## Pt1 Se10 Ti4 [P-3m1, No. 164]
GFN1-xTB (tight binding) results
average DOS within approximately ±0.4 eV of the Fermi level: 1.572 states/eV per atom

## RuIrNi4Al2C [P4/mmm], +3.6% uniaxial strain along [110], other dimensions held
r²SCAN results
average DOS within approximately ±0.4 eV of the Fermi level: 0.622 states/eV per atom
strain energy: 14.12 meV atom⁻¹
σ (uniaxial, tension positive): 10.17 GPa

## As2 In3 N1 [P3m1, No. 156]
PBEsol results
average DOS within approximately ±0.4 eV of the Fermi level: 0.135 states/eV per atom

## Re2 S7 Ta2 Te1 [P3m1, No. 156]
vdW-DF3-opt1 results
average DOS within approximately ±0.4 eV of the Fermi level: 0.660 states/eV per atom

## Cu2 Se3 Si1 [Cm, No. 8]
rSCAN results
average DOS within approximately ±0.4 eV of the Fermi level: 0.117 states/eV per atom

## Ag4 Ga4 Se7 Te1 [P3m1, No. 156]
rev-vdW-DF2 results
average DOS within approximately ±0.4 eV of the Fermi level: 0.475 states/eV per atom

## Cu4 Ge2 S3 Se3 [Pmm2, No. 25], ordering with Pmm2 symmetry, 50% of pairs unlike
OFR2 results
average DOS within approximately ±0.4 eV of the Fermi level: 0.360 states/eV per atom

## Ba1 Si4 Sr1 [P6/mmm, No. 191]
LDA results
average DOS within approximately ±0.4 eV of the Fermi level: 0.510 states/eV per atom

## Hf1 Y2 Zn12 Zr1 [P-6m2, No. 187]
OFR2 results
average DOS within approximately ±0.4 eV of the Fermi level: 0.435 states/eV per atom

## Ba6 Bi3 N2 [I4/mmm, No. 139], ε_[110] = -1%, uniaxial
HSE06 results
remark: doubtful: it relaxed to a cell whose proportions differ from the given one's by over 8%
average DOS within approximately ±0.4 eV of the Fermi level: 0.642 states/eV per atom
strain energy: 0.649 meV atom⁻¹
σ (uniaxial, tension positive): -0.382 GPa

## V2CrMo3Mn6 [I4mm], at 6 GPa
r²SCAN results
average DOS within approximately ±0.4 eV of the Fermi level: 0.960 states/eV per atom

## Ag3 Nb2 Ru1 [P63/mmc, No. 194]
HSE06 results
average DOS within approximately ±0.4 eV of the Fermi level: 0.735 states/eV per atom
Hill shear modulus: 27.24 GPa
VRH Young's modulus: 77.35 GPa
elastic constant C11: 233.2 GPa
elastic constant C12: 213.9 GPa
elastic constant C13: 91.22 GPa

## Fe1 Ga1 Ir2 Pd1 Ti2 Zn1 [I212121, No. 24], ε_[100] = -2.4%, uniaxial
PBEsol results
average DOS within approximately ±0.4 eV of the Fermi level: 0.378 states/eV per atom
spin polarization near EF: -1.62 %
largest local magnetic moment (spin contribution): 0.535 Bohr magnetons
strain energy: 5.731 meV atom⁻¹
σ (uniaxial, tension positive): -5.665 GPa

## As4 Hf1 Nb1 Ti4 Zr2 [Amm2, No. 38]
HSEsol results
average DOS within approximately ±0.4 eV of the Fermi level: 0.436 states/eV per atom

## Ru1 V10 [C2/m, No. 12], (001) in-plane biaxial strain of +2%, no out-of-plane cell relaxation
r²SCAN results
average DOS within approximately ±0.4 eV of the Fermi level: 1.290 states/eV per atom
average in-plane stress (tensile positive): 7.925 GPa

## In6 O1 [R-3m, No. 166]
r²SCAN results
average DOS within approximately ±0.4 eV of the Fermi level: 0.298 states/eV per atom

## TaNbCN [Cm]
PBEsol results
average DOS within approximately ±0.4 eV of the Fermi level: 0.329 states/eV per atom
energy difference ΔE with respect to the C2/m ordered configuration: -0.688 meV atom⁻¹

## SrCu4Sn2 [I4/mcm], -1.2% biaxial strain in the (001) plane
r²SCAN results
average DOS within approximately ±0.4 eV of the Fermi level: 0.266 states/eV per atom
strain energy: 1.975 meV atom⁻¹
average in-plane stress (tensile positive): -1.574 GPa

## Pd2Ni [I4/mmm], spins alternating (101) planes
PBEsol results
average DOS within approximately ±0.4 eV of the Fermi level: 1.802 states/eV per atom
largest local magnetic moment (spin contribution): 0.684 Bohr magnetons
total energy relative to the FM-initialised calculation: 74.02 meV per Ni atom

## Nb1 Ni2 Si2 Ta1 [Pmn21, No. 31]
PBEsol results
average DOS within approximately ±0.4 eV of the Fermi level: 0.586 states/eV per atom

## In5AlP2As4 [P4mm], -2% uniaxial strain along [110]
WC results
average DOS within approximately ±0.4 eV of the Fermi level: 0.445 states/eV per atom

## Ni1 Pd1 Sc2 [P4/mmm, No. 123]
PBEsol results
average DOS within approximately ±0.4 eV of the Fermi level: 0.715 states/eV per atom

## IrAsO4 [C2/c]
r²SCAN results
average DOS within approximately ±0.4 eV of the Fermi level: 0.389 states/eV per atom

## WPd9Au2 [I4/mmm]
r²SCAN results
remark: doubtful
average DOS within approximately ±0.4 eV of the Fermi level: 0.830 states/eV per atom